Computed values

Compound & Symmetry & System & Theory & Result \\
\hline
CrFeNiCu & P4mm, no. 99 & - & optB86b-vdW & near-Fermi-level density of states (DOS, window half-width ≈ 0.2 eV) 1.032 states/eV per atom; mean carrier speed at the Fermi energy 2.488 10⁵ m/s; spin polarisation of the electronic states near the Fermi level -22.47 %; highest spin moment of any atom 2.278 μ_B \\
Pd2Cu & Cmcm, no. 63 & at a pressure of 8 GPa & PW91 & near-Fermi-level density of states (DOS, window half-width ≈ 0.2 eV) 0.884 states/eV per atom \\